Computed values

According to B2GP-PLYP-D3(BJ)//ωB97X-D3(BJ), the gas-phase ion-pair formation e⁻ + SiH2(NHMe2) → SiH2⁻ + HNMe2⁺ + e⁻ (remark: not checked against measurements) has a 0 K thermochemical threshold energy of 8.57 eV.
According to LAK on r2SCAN geometries, an O atom (bonded to 1 In and 3 Zn; 3.64 Å from the defect) at an O vacancy (charge +2; the missing O was bonded to 1 In, 1 Ga and 2 Zn; nearest metals Zn at 2.1 Å, In at 2.2 Å, Zn at 2.3 Å, Ga at 2.6 Å and Ga at 3.6 Å) in amorphous InGaZnO4 quenched at 3 K/ps (remark: such values missed their lab check; a learned potential made the glass; includes a lasting rearrangement of the glass; the sign means little, as η is near 1) has a ¹⁷O quadrupolar coupling constant C_Q of 2.21 MHz.
At the transition-state theory on r2SCAN+rVV10 (no better than guessing on published processes) level, the initial uptake of MoOCl4 after the inhibitor pyridine (100 Pa; a full layer wherever it stays) on bare Mo(110) vs. a-SiO2 (4.1 OH/nm²) (precursor partial pressure 10 Pa) (remark: this method missed its lab check on sticking probabilities; first steps on ideal surfaces, not a film's selectivity; one patch of a glass that a learned potential made; the slab has a lower form; this approach missed its lab check on selectivity; uptake on Mo(110) may be too high) shows a log10 of the uptake rate ratio of Mo(110) to SiO2 at 250 °C of 1.2, a log10 of the uptake rate ratio of Mo(110) to SiO2 at 400 °C of 1.8 and a log10 of the uptake rate ratio of Mo(110) to SiO2 at 550 °C of 2.3.
According to ωB97M-V//r2SCAN+rVV10, the etch reaction LaF3(s) + CO(g) → LaF3(CO)(g) of crystalline LaF3 (space group P-3c1) (remark: only r2SCAN+rVV10 has a lab check's verdict) has an overall reaction energy per removed atom of 4.41 eV.
According to harmonic transition-state theory on RPBE//rev-vdW-DF2, H-H bond scission in adsorbed H2 to give 2 H* on Ir(111) precovered by 15.5 Zn nm⁻² (periodic surface cell of 1.03 square nanometres) (remark: only an estimate, as no saddle converged) has a log10 of the rate constant of the forward reaction in s⁻¹ at 200 °C of -7.2, a log10 of the rate constant of the forward reaction in s⁻¹ at 300 °C of -4.3, a log10 of the rate constant of the forward reaction in s⁻¹ at 400 °C of -2.2, a log10(k_rev/s⁻¹) at 300 °C, per site at unit coverages of 7.4 and a log10 of the reactive uptake coefficient per gas-surface collision at T = 300 °C of -15.9.
According to r2SCAN+rVV10, a shorted capacitor of wurtzite Al0.67Sc0.33N (0001) between V(001) electrodes (8 cation planes thick, ordered alloy with zigzag chains of the rarer cation, bcc V strained to fit the film, single domain, at the interface that the polarization points toward) (remark: not checked against measurements; the electrode is strained by up to 5.4%; an interface reacted) has an areal density of N(film)–V(electrode) contacts of 24.1 per nm², a min. contact length (film N to electrode V) of 2.00 Å, a mean separation of film N and electrode V atoms in contact across the interface of 2.17 Å, an areal density of Al(film)–V(electrode) contacts of 20.5 per nm², a min. contact length (film Al to electrode V) of 2.58 Å and a mean separation of film Al and electrode V atoms in contact across the interface of 2.78 Å.
According to LDA, substoichiometric polar Pca2_1 HfO2 with uncompensated oxygen vacancies occupying 3.12% of the O sublattice ((001) film, biaxial misfit strain +2%, Hf32O62 computational cell) (remark: not checked against measurements) has a one third of the trace of the static dielectric tensor at fixed strain of 23.3, a clamped out-of-plane dielectric constant of the film (static) of 22.4, a mean high-frequency relative permittivity of 5.61, a low-frequency dielectric constant along [100], the long axis, at constant strain of 21.1, a static dielectric constant along b at fixed strain of 26.4 and a static dielectric constant parallel to the polarization axis c at constant strain of 22.4.
At the harmonic transition-state theory on rev-vdW-DF2 level, the reaction MoCp(CO)2(NO)* → MoCp(CO)2* + NO* on Mo(110) precovered with 1.7 (Cp) per nm² (periodic surface cell of 1.75 square nanometres) (remark: this method missed its lab check on clean surfaces' barriers; the barrier may be too high, as the path starts above the reactants' lowest state; may be too fast, as any rise to the separated fragments isn't counted) shows a decadic logarithm of the reactive sticking coefficient at 300 °C in the absence of blocking by the layer of 0.0.
At the r2SCAN+rVV10 level, a free-standing (010) slab of antipolar orthorhombic (Pbca) Hf0.5Zr0.5O2 with 6 cation layers (layered order with alternate Hf and Zr planes, 10.0 × 5.2 × 5.1 Å reference cell for indices, +1.5% biaxial lattice strain, no surface passivation) (remark: not checked against measurements; the k-mesh can miss a band edge) shows a bulk-based electron affinity of the surface with the higher vacuum level of 4.61 eV and an EA (bulk band edge, lower-vacuum-level surface) of 4.56 eV.
According to r2SCAN + T-matrix and Boltzmann transport, Pd on Si's site in 4H-SiC (space group P63mc) (4H polytype, hexagonal (h) Si site, charge -1, 3 unpaired electrons, no free-carrier scattering, 1e20 defects/cm³) (remark: this method missed its lab check on dopants that give free carriers; the defect's scattering is probably a little low; leaves out scattering by the defect's spin or reorientation) has a mean phonon-defect scattering rate τ⁻¹ at a frequency of 2 THz of 1.2 ns⁻¹, a mean phonon-defect scattering rate τ⁻¹ at a frequency of 3 THz of 21 ns⁻¹, a mean phonon-defect scattering rate τ⁻¹ at a frequency of 4 THz of 730 ns⁻¹, a mean phonon-defect scattering rate τ⁻¹ at a frequency of 6 THz of 59 ns⁻¹, a mean phonon-defect scattering rate τ⁻¹ at a frequency of 8 THz of 73 ns⁻¹ and a mean phonon-defect scattering rate τ⁻¹ at a frequency of 12 THz of 98 ns⁻¹.
At the optB88-vdW//rev-vdW-DF2 level, breakdown of CCHCHCHCCHCHC* into CHCHCHC* and CCHCHC* on an Rh(111) surface carrying a preadsorbed N layer of 4.0 atoms per nm² (periodic surface cell of 1.01 square nanometres) (remark: not checked against measurements; the layer rearranges into a higher form than its reference, and a lower one may exist) shows a reaction energy at infinite separation of the adsorbed species of 0.52 eV.
At the r²SCAN level, SiGe (F-43m) with P on 1.56% of the Si sites (3.7×10²⁰ cm⁻³) (ordered alloy, periodic array of neutral dopants, at the undoped r2SCAN lattice, no spin-orbit coupling) (remark: not checked against measurements) shows a scattering potential of the dopant for conduction electrons (product of cell volume and r.m.s. matrix element, wave vector change 0.57 Å⁻¹, 0.04 eV from the band edge) of 9 eV Å³.